Calculated properties

D019 WIr3(0001) surface, 8.8 Å film; DFT (PBEsol); work function φ 5.44 eV
Co5Cu2(100) surface in Immm, no. 71, 4.9 Å film; r2SCAN meta-GGA; surface energy per unit area 2.30 J m-2
GeSeTe in P3m1, no. 156, freestanding sheet, 2 layers; r2SCAN+rVV10; D(E) averaged from about 0.2 eV below to about 0.2 eV above EF 0.507 states/eV per atom
Mg2Zr4CN in P-3m1, neutral N-on-C antisite, 32-atom cell; DFT-LDA; D(E) averaged from about 0.4 eV below to about 0.4 eV above EF 0.659 states/eV per atom
Pd9GaSn2 in P4/mmm, Zn substituting for Pd (site 4 of 4), 5.56% Zn; r2SCAN meta-GGA; D(E) averaged from about 0.4 eV below to about 0.4 eV above EF 0.301 states/eV per atom
MgPb2Sn2S5 in R3m; DFT-LDA (remark: doubtful: it includes the strain energy of another functional's geometry); ΔEf -0.80 eV per atom
PtNi2Cu3 in Cm, no. 8; r2SCAN meta-GGA; D(E) averaged from about 0.4 eV below to about 0.4 eV above EF 1.071 states/eV per atom
PtAgBi6 in R-3, no. 148; DFT (PBEsol); lattice constant a 6.989 Å; unit cell dimension c 15.72 Å; density 11.66 g/cm3; mean NN distance 2.786 Å; smallest interatomic separation 2.770 Å
Ca2PtZn3Ga4 in P-4m2, neutral Pt-on-Ga antisite (site 2 of 3), 30-atom cell; HSE06 hybrid DFT; D(E) averaged from about 0.4 eV below to about 0.4 eV above EF 0.359 states/eV per atom
SrRu2IrGa4 in R-3m, no. 166, neutral V_Ga (4-fold site), 32-atom cell; r2SCAN+SOC; D(E) averaged from about 0.4 eV below to about 0.4 eV above EF 0.546 states/eV per atom
Ti5Nb in Amm2, no. 38; DFT (PBEsol); D(E) averaged from about 0.2 eV below to about 0.2 eV above EF 1.362 states/eV per atom; G_VRH 35.82 GPa; VRH-averaged elastic modulus E 97.94 GPa; Poisson's ratio from the Hill-averaged bulk and shear moduli 0.367; longitudinal acoustic velocity (polycrystalline average) 5.584 km s⁻¹; S-wave velocity of the polycrystalline material 2.558 km s⁻¹
ScInMnSe3 in Cmcm, no. 63; DFT (PBEsol) (remark: not the ground state); lattice constant a 3.856 Å; cell parameter along the b axis 13.41 Å; unit cell dimension c 10.40 Å
Fe3Si4(010) surface in C2/m, no. 12, 9.0 Å film; r2SCAN+rVV10; D(E) averaged from about 0.2 eV below to about 0.2 eV above EF 0.506 states/eV per atom; near-EF spin polarization -25.72 %; largest single-site spin moment (m_max) 2.509 μ_B
Ta3B4 in Immm, Mo substituting for Ta (12-fold site), 1 in 15; r2SCAN meta-GGA; D(E) averaged from about 0.4 eV below to about 0.4 eV above EF 0.273 states/eV per atom
Ir2Co5(001) surface in C2/m, no. 12, 11.2 Å film; DFT (PBEsol); theoretical Eg 0.00 eV
TiMo6Co in C2/m, no. 12, neutral V_Mo (next to 2 Co, 10 Mo and 2 Ti), 24-atom cell, from the pure elements; HSE06 hybrid DFT (remark: doubtful: it includes the strain energy of another functional's geometry); defect formation energy 3.34 eV